First-principles data

Within DFT-r2SCAN, Ta4CrMn3 [P4/mmm] is found to have a σ$_{abs}$/V for a small spherical nanoparticle in water at λ = 400–700 nm of 7.4 μm²/μm³ and a σ$_{abs}$/V for a small spherical nanoparticle in water at λ = 700–1350 nm of 3.5 μm²/μm³. Within DFT-HSE06, SrHgNiF$_{6}$ [#163] is found to have a calculated bandgap energy of 4.14 eV. Within r2SCAN+rVV10, CsAgGa$_{2}$Cl$_{8}$ [#147] is found to have an electric field gradient V$_{zz}$ at Cs of 1.32 ×10²¹ V/m², an EFG asymmetry parameter η at the Cs site of 0.00, a Cs NQCC (absolute value) of 0.109 MHz, a highest Cs NQR frequency of 0.023 MHz, an electric field gradient V$_{zz}$ at Ag of -0.73 ×10²¹ V/m² and an EFG asymmetry parameter η at the Ag site of 0.00. Within DFT-r2SCAN, V$_{12}$Ge$_{3}$Sb [#47] is found to have an avg. Bader charge (V) of 0.46 e, an avg. Bader charge (Ge) of -1.37 e and an avg. Bader charge (Sb) of -1.41 e. Within DFT-r2SCAN, TiNbMnRu [#99] is found to have a bulk modulus B of 227 GPa. Within r2SCAN shifted to the HSE06 gap, ordered Ba$_{0.5}$Sr$_{0.5}$CuSF [#99] is found to have a direct-transition absorption onset at α = 1 × 10⁴ cm⁻¹ of 2.94 eV, a calculated onset–gap separation (E$_{onset}$ − E$_{gap}$) of 0.04 eV, a direct-transition absorption onset at α = 10 × 10⁴ cm⁻¹ of 3.82 eV, a direct contribution to the absorption coefficient at 589 nm of 0.00 per μm and an ideal PCE at 0.5 μm absorber thickness (direct transitions only) of 5.3 %. RbNiPu2S4 [Cmcm] was studied in DFT-r2SCAN, where its Fermi-level density of states g(E$_{F}$) in the presence of SOC equals 0.40 per eV per atom. La$_{6}$PtP$_{2}$S$_{3}$ [#12] was studied in r2SCAN+rVV10, where its elastic constant C$_{44}$ equals 62.1 GPa, its elastic constant C$_{55}$ equals 30.5 GPa, its elastic constant C$_{66}$ equals 31.5 GPa, its elastic constant C$_{15}$ equals 7.3 GPa, its elastic constant C$_{25}$ equals -4.5 GPa and its elastic constant C$_{35}$ equals -3.5 GPa. SrBe$_{13}$ [#226] was studied in DFT-r2SCAN, where its bulk modulus B equals 96 GPa. BaS2F10 [C2/c] was studied in r2SCAN+rVV10, where its pressure coefficient of the band gap dE_g/dP equals -46.6 meV/GPa, its calculated change in band gap per unit volumetric strain equals 0.77 eV, its calculated derivative of the smallest direct gap with respect to ln V equals 0.62 eV and its bulk modulus −V(∂P/∂V) equals 16.5 GPa. Within r2SCAN+rVV10, Rh$_{2}$AsTe [#99] is found to have an avg. Bader charge (Rh) of -0.20 e, an avg. Bader charge (As) of 0.12 e and an avg. Bader charge (Te) of 0.28 e. Within r2SCAN+U, Mg$_{3}$CoO$_{4}$ [#65] is found to have a maximum spin moment within an atomic sphere of 2.61 μB. Within r2SCAN+rVV10, RbNdGeS4 [P21/m] (remark: 4f levels left out) is found to have an energy above the convex hull of 0.0 meV per atom and a density ρ of 3.85 g/cm³. Within DFT-r2SCAN, ScMgCo [#63] is found to have an average on-site plus induced spin moment μ$_{s}$ per Co of 0.78 μB. AsF$_{3}$ (arsenic(III) fluoride) [#33] was studied in r2SCAN+rVV10, where its average electron effective mass equals 1.70 mₑ. AuInS$_{2}$ [#121] was studied in r2SCAN+rVV10, where its calculated bandgap energy equals 2.24 eV.